{"formula": "InSb (space group F-43m) doped with 2.3×10²⁰ cm⁻³ Zn occupying 1.56% of the In sublattice", "case": "periodically arranged neutral impurities, cell dimensions from r2SCAN+rVV10 for the undoped crystal, no spin-orbit interaction", "xc": "TASK on r²SCAN geometries", "remark": "the same calculation in HSE06 missed its lab check", "shift of the absorption onset to higher energy on adding as many holes to the rigid bands of the undoped host [eV]": 0.271, "conductivity effective mass of the undoped host with the same number of holes in the rigid-band model [m0]": 0.352, "unscreened plasmon energy of the undoped host at matched hole density in the rigid-band approximation (RBA) [eV]": 0.939}
{"formula": "niobium disilicide", "sg": "P6₂22, #180", "case": "H diffusing interstitially, parallel to [001] (direction of maximum diffusivity), quantum tunneling not included", "xc": "r²SCAN + harmonic transition-state theory", "remark": "not checked against measurements", "log10 of the diffusion coefficient in m²/s at 100 °C": -12.6, "log10 of the diffusion coefficient in m²/s at 400 °C": -9.5, "log10 of the diffusion coefficient in m²/s at 800 °C": -8.0, "apparent activation energy of the diffusion coefficient at 400 °C [eV]": 0.53, "log10 of the diffusion pre-exponential factor D_0 (m²/s) at 400 °C": -5.5}
{"formula": "cubic yttrium oxide", "sg": "Ia3̄, #206", "case": "(Hf_Y–Hᵢ) defect complex, charge +1, spin 1/2, on the Y site with 6 O at a mean 2.28 Å, about C1 symmetry, nucleus: O with 4 Y at 2.24 to 2.33 Å and 1 H at 2.52 Å, 2.52 Å from the atom with the most spin", "xc": "HSE06", "remark": "this charge is never the stable one", "p-projected spin magnetization within the atom's PAW sphere [electrons]": 0.045}
{"formula": "SnCl₄ + GeH₄ → SnHCl₃ + GeH₃Cl (gas-phase ligand exchange)", "xc": "ωB97X-D3(BJ)", "ΔS‡(298 K, 1 bar) relative to separated reactants on the singlet surface [J/(mol K)]": -124.6, "zero-point energy correction to the activation enthalpy from separated reactants (singlet pathway) [kJ mol⁻¹]": 3.6}